Ga3Pd4Ca2Ge in P-4m2, No. 115 was studied in r²SCAN, where its unscreened plasma energy of free electrons equals 4.66 eV, its least unscreened plasma energy over polarisations equals 3.81 eV, its lowest plasmon equals 12.88 eV, its plasmonic quality −ε1/ε2 at 633 nm equals 1.3, its sunlight absorbed by an opaque piece equals 28 % and its daylight through a 10 nm film equals 38 %.

SnGa2MgO6 in R3, No. 146 was studied in r²SCAN, where its bulk over shear modulus equals 2.14, its longitudinal sound speed equals 7.20 km/s, its transverse sound speed equals 3.86 km/s, its mean sound speed equals 4.31 km/s, its Debye temperature equals 588 K and its minimum lattice thermal conductivity equals 1.7 W/(m K).

PuO8I2 in P21/c, No. 14 was studied in r²SCAN+rVV10, where its energy of formation equals -1.23 eV per atom.

SmNdBr3 in C2/m, No. 12 was studied in r²SCAN+rVV10, where its volume equals 31.4 Å³ per atom.

Within r²SCAN+rVV10, K4Y3NpSe8 in R-3m is found to have a net moment of 0.00 μB per atom.

Within r²SCAN, CuSeS in P213, No. 198 is found to have a colour CIELAB (L*) of 55, a colour CIELAB (a*) of -10, a colour CIELAB (b*) of -19 and a colour CIELAB (C*) of 22.

Within r²SCAN, KP2TeO8 in P-3, No. 147 is found to have a nearest neighbours (P–O) of 1.48 Å, a nearest neighbours (Te–O) of 2.05 Å and a nearest neighbours (K–O) of 2.96 Å.

Within r²SCAN, Cu2Pd8Sc in C2/m, No. 12 is found to have an interband ε2 (0.5 eV) of 67, an interband ε2 (0.75 eV) of 55, an interband ε2 (1 eV) of 44, an interband ε2 (1.25 eV) of 42, an interband ε2 (1.5 eV) of 35 and an interband ε2 (2 eV) of 24.

Ir4La8Sr in C2/m, No. 12 was studied in r²SCAN, where its resistivity times mean free path along worst axis equals 48.8 ×10⁻¹⁶ Ω m².

Al5NiY in P4/mmm, No. 123 was studied in r²SCAN, where its states at the Fermi level per eV per atom of its element (Y 4d) equals 0.42, its states at the Fermi level per eV per atom of its element (Ni 3d) equals 0.28 and its states at the Fermi level per eV per atom of its element (Al 3p) equals 0.21.

Within r²SCAN, Sr2Ag3InSn4 in P-4m2 is found to have a volume of 26.1 Å³ per atom.

monoclinic Nb6C5 in C2/m, No. 12 was studied in r²SCAN, where its absorption of a small sphere in water (400 to 700 nm) equals 14 μm²/μm³ and its absorption of a small sphere in water (700 to 1350 nm) equals 3.9 μm²/μm³.

Within r²SCAN+rVV10, Nd(NO3)3·6H2O in P-1, No. 2 is found to have an electron density of states mass of 9.5 m_e, an effective density of conduction states at 300 K of 7.3e+20 per cm³, a distance to the next conduction band of 0.03 eV, a hole mass of 45 m_e, a hole density of states mass of 17 m_e and an effective density of valence states at 300 K of 1.8e+21 per cm³.

Within r²SCAN+rVV10, Ba2AsS3Cl in Pnma, No. 62 is found to have a field gradient Vzz (As) of -20.4 ×10²¹ V/m², a field gradient's asymmetry (As) of 0.06, a quadrupole coupling size (As) of 153 MHz, a highest NQR line (As) of 76.6 MHz, a field gradient Vzz (Cl) of -2.19 ×10²¹ V/m² and a field gradient's asymmetry (Cl) of 0.07.

Within r²SCAN, tetragonal WSi2 is found to have a plasma frequency of 2.73 eV, a rms Fermi velocity of 7.77 ×10⁵ m/s, a resistivity times mean free path of 51.5 ×10⁻¹⁶ Ω m², a lowest plasma frequency of 2.62 eV, a highest plasma frequency of 2.96 eV and a resistivity times mean free path along best axis of 45.3 ×10⁻¹⁶ Ω m². Measurements on WSi2 (I4/mmm) find a plasma energy of 1.7 eV (in the basal plane, optical).

Lu2EuSe4 in Pnma, No. 62 was studied in r²SCAN+U, where its mean spins with what they induce (Eu) equals 6.98 μB.

MnSrP in P4/nmm, No. 129 was studied in r²SCAN+rVV10, where its energy of formation equals -0.90 eV per atom.

Within r²SCAN, K7SrY2B15O30 in R32 is found to have a shear modulus of 16.6 GPa, a Young's modulus of 44.5 GPa, a Poisson ratio of 0.34, a density of 2.56 g/cm³, a hydrostatic bulk modulus of 46.1 GPa and a universal anisotropy index of 8.1.

ordered CaIn0.5Al0.5 in Amm2, No. 38 was studied in r²SCAN, where its colour CIELAB (L*) equals 81, its colour CIELAB (a*) equals 2, its colour CIELAB (b*) equals 2 and its colour CIELAB (C*) equals 3.

Within r²SCAN, Sn2In3RhCa3 in P-62m, No. 189 is found to have an energy of formation of -0.63 eV per atom.

Au2La3Sb3 in P63/mmc, No. 194 was studied in r²SCAN+rVV10, where its electrons per atom (filled shells, Sb 5s) equals 1.5, its band centre from the Fermi level (filled shells, Sb 5s) equals -9.75 eV, its electrons per atom (filled shells, Sb 5p) equals 3.7 and its band centre from the Fermi level (filled shells, Sb 5p) equals -2.73 eV.

Ir2RhZr3 in Immm, No. 71 was studied in r²SCAN, where its mean Bader charge (Zr) equals 1.71 e, its mean Bader charge (Rh) equals -1.16 e and its mean Bader charge (Ir) equals -1.98 e.

Au2Pd3La3 in P-62m, No. 189 was studied in r²SCAN, where its elastic constant (C11) equals 125 GPa, its elastic constant (C12) equals 76.1 GPa, its elastic constant (C13) equals 65.0 GPa, its elastic constant (C33) equals 130 GPa and its elastic constant (C44) equals 31.5 GPa.

Within r²SCAN, TiPu2Li3S6 in C2/m, No. 12 is found to have an other spins edge below the valence band top of 1.87 eV and an other spins edge above the conduction band bottom of 0.55 eV.